- TiSi2O6 (Pbca): r2SCAN theoretical band gap 3.84 eV
- Ga$_{2}$CaSiAs$_{4}$ (I$\bar{4}$2m): r2SCAN net magnetic moment 0.00 μB per atom
- LiHf2S3 (Fddd): r2SCAN density 7.55 g/cm³, energy above competing phases 136 meV/atom, cohesive energy 5.44 eV/atom, states at Fermi level 0.25 per eV per atom
- B4C (Cm): HSE06 theoretical band gap 3.80 eV [observed: B4C (R-3m): band gap 2.09 eV (optical measurements)]
- MoMn$_{3}$O$_{6}$ (R3): HSE06 formation energy -1.94 eV per atom
- LiAlGeO4 (P4122), neutral O vacancy: r2SCANh change of the net moment by a vacancy 0.00 μB
- ZrYKO$_{4}$ (Pbcm): HSE06 theoretical band gap 5.06 eV
- ordered HgSe$_{0.8}$S$_{0.2}$ (R3m): r2SCAN+rVV10 formation energy -0.22 eV per atom
- TaAlZnO$_{5}$ (Cc): r2SCAN net magnetic moment 0.00 μB per atom
- Ti$_{7}$Sc$_{6}$N$_{12}$ (R$\bar{3}$), dilute solid solution of copper: r2SCAN heat of solution of Cu 3.13 eV, heat of solution of Cu at saturation 3.13 eV, change of volume by one atom of Cu 2.0 Å³, excess of the heat at saturation over that from the element 0.00 eV
- Al$_{3}$Co$_{7}$ (C2/m), (3 1 $\bar{2}$) facet: r2SCAN work function 4.85 eV
- ZnW$_{3}$C$_{2}$N$_{2}$ (P6$_{3}$/mmc): r2SCAN density 13.71 g/cm³, energy above competing phases 16 meV/atom, cohesive energy 6.57 eV/atom, states at Fermi level 0.09 per eV per atom
- MgBa$_{2}$O$_{2}$I$_{2}$ (I4/mmm): r2SCAN formation energy -2.47 eV per atom
- Pt6ZnAl (P4/mmm), (112) surface: RPBE adsorption energy of H by RPBE -0.39 eV, adsorption energy of OH by RPBE 0.12 eV, adsorption energy of H less that of OH by RPBE -0.51 eV
- AlMgRb$_{2}$Ge$_{2}$ (Pccm): r2SCAN (remark: the magnetic order is undecided) net magnetic moment 0.09 μB per atom
- GaB$_{2}$N$_{3}$ (Cmc2$_{1}$): HSE06 theoretical band gap 6.56 eV
- Ti12Mo4N15 (P4/mmm): r2SCAN shear modulus 187 GPa, Young's modulus 466 GPa
- double perovskite BiNaCs$_{2}$Cl$_{6}$: r2SCAN electronic permittivity by r2SCAN 2.97
- KCu2PS4 (Pbcm), no spin: r2SCAN theoretical least direct gap 1.78 eV
- CrGa$_{3}$O$_{6}$ (P$\bar{4}$m2): r2SCAN+U (remark: with most of the surface rearranged) mean surface energy of the equilibrium shape 0.89 J/m², share of the equilibrium shape on its main form of face 53 %, flatness of the equilibrium shape 1.79, elongation of the equilibrium shape 1, sphericity of the equilibrium shape 0.77, formation energy of a 5 nm particle -2.123 eV per atom
- Ca7MnTaW7O32 (P1): r2SCAN+U+rVV10 density 6.40 g/cm³, energy above competing phases 46 meV/atom
- VF$_{4}$ (P2$_{1}$/c): r2SCAN+U+rVV10 shear modulus 24 GPa, Young's modulus 57 GPa
- VNb$_{10}$TiB$_{24}$ (P$\bar{6}$m2), (10$\bar{1}$0) facet: r2SCAN surface energy 2.73 J/m²
- In$_{2}$PdBa (Cmcm), (0 1 0) facet: r2SCAN work function 2.21 eV
- ordered In$_{0.125}$Al$_{0.875}$N (Cm): HSE06 theoretical band gap with spin-orbit coupling 4.52 eV
- VTa$_{2}$LaO$_{9}$ (P2$_{1}$), element: O: r2SCAN energy of a vacancy of O in a face 2.03 eV
- NbGaSi$_{22}$O$_{48}$ (P1): derived from HSE06, and from the study of self-trapping (r2SCAN+rVV10, with the carrier's self-interaction removed), with any spin-orbit correction theoretical band gap, with any spin-orbit shift, less the depth of the self-trapped hole's level 3.24 eV
- Bi2Rh2O7 (Fd-3m): SCAN formation energy -1.10 eV per atom
- Bi$_{6}$Pb$_{5}$Ti$_{9}$Cs$_{2}$ (R$\bar{3}$m): r2SCAN+rVV10 (remark: the magnetic order is undecided) largest atomic moment 0.76 μB, magnetisation 0.04 T, size of the spin polarisation at Fermi level 5 %, lead of parallel spins over the best other order 0.0 meV per magnetic atom
- TaTi$_{7}$C$_{8}$ (Fm$\bar{3}$m), (1 0 0) facet: BEEF-vdW, on RPBE's structures adsorption energy of H by BEEF-vdW -0.32 eV, adsorption energy of OH by BEEF-vdW -0.16 eV, adsorption energy of H less that of OH by BEEF-vdW -0.16 eV
- GeTa$_{4}$Te$_{4}$ (Pbam): r2SCAN+rVV10 mean surface energy of the equilibrium shape 0.23 J/m², share of the equilibrium shape on its main form of face 55 %, flatness of the equilibrium shape 1.07, elongation of the equilibrium shape 7.35, sphericity of the equilibrium shape 0.63, formation energy of a 5 nm particle -0.345 eV per atom
- Ga$_{4}$Zr$_{7}$C$_{5}$ (P$\bar{3}$m1): r2SCAN shear modulus 89 GPa, Young's modulus 222 GPa